{"formula": "cubic potassium sodium antimonide KNa₂Sb", "sg": "No. 225", "case": "(110) surface plane, 13.6 Å film", "xc": "MACE-MPA-0 (machine-learned potential)", "surface energy σ [J/m2]": 0.33}
{"formula": "tetragonal strontium vanadium cobalt phosphide SrVCoP₂", "sg": "No. 119", "case": "(100) surface plane, 7.6 Å film", "xc": "r2SCAN meta-GGA", "D(E) averaged from about 0.2 eV below to about 0.2 eV above EF [states/eV per atom]": 0.535, "spin polarization P close to the Fermi level [%]": 2.32, "largest local spin magnetic moment μ_spin [μ_B]": 1.600}
{"formula": "FeCo3Pd3", "sg": "Imm2", "case": "(010) surface, 5.3 Å film", "xc": "DFT (PBEsol)", "nearest-neighbor distance averaged over all atoms [Å]": 2.494, "slab thickness between the outermost nuclei [Å]": 3.736, "shortest interatomic distance [Å]": 2.375}
{"formula": "tetragonal intermetallic TaNb₃Ru₄", "sg": "No. 139", "xc": "optB88-vdW", "remark": "doubtful: it includes the strain energy of another functional's geometry", "excess enthalpy over a mechanical mixture of P4/mmm TaRu and P4/mmm NbRu [meV atom⁻¹]": 0.164}
{"formula": "triclinic intermetallic WAl₄", "sg": "No. 1", "case": "Al-site Cu (CuAl) (site 5 of 7), 1 in 24", "xc": "AM05", "D(E) averaged from about 0.4 eV below to about 0.4 eV above EF [states/eV per atom]": 0.342}
{"formula": "tetragonal intermetallic Fe₉Co₂Pt", "sg": "No. 123", "xc": "SCAN+rVV10", "D(E) averaged from about 0.4 eV below to about 0.4 eV above EF [states/eV per atom]": 0.475, "spin polarization P close to the Fermi level [%]": -42.03, "largest local spin magnetic moment μ_spin [μ_B]": 2.938}
{"formula": "monoclinic MgGa₂GeO₆", "sg": "No. 15", "case": "(100) surface plane, 8.3 Å film", "xc": "DFT (PBEsol)", "valence band maximum below the vacuum level [eV]": 7.42}
{"formula": "monoclinic Ti₅Hf₂C₂N₅", "sg": "No. 12", "case": "neutral Ti vacancy (VTi) (site 2 of 3), 42-atom cell, from the pure elements", "xc": "DFT (PBEsol)", "remark": "doubtful", "formation energy E_f [eV]": 4.45}
{"formula": "tetragonal intermetallic Sr₂Pd₃AuGa₄", "sg": "No. 115", "case": "Ga-site Li (LiGa) (site 1 of 3), 1 in 16", "xc": "HSE06 hybrid DFT", "remark": "doubtful: it includes the strain energy of another functional's geometry", "ΔE_sub [eV]": 0.28}
{"formula": "monoclinic lanthanum iridium oxide La₅Ir₂O₁₂", "sg": "No. 12", "case": "neutral La vacancy (VLa) (site 3 of 3), 38-atom cell", "xc": "HSE06 hybrid DFT", "D(E) averaged from about 0.4 eV below to about 0.4 eV above EF [states/eV per atom]": 0.203}
{"formula": "tetragonal intermetallic HfZr₄Zn₅", "sg": "No. 123", "xc": "HSE06 hybrid DFT", "D(E) averaged from about 0.4 eV below to about 0.4 eV above EF [states/eV per atom]": 0.300}
{"formula": "TbZn3", "sg": "Pnma", "case": "(001) surface, 4.9 Å film", "xc": "DFT (PBEsol)", "surface energy σ [J/m2]": 1.25}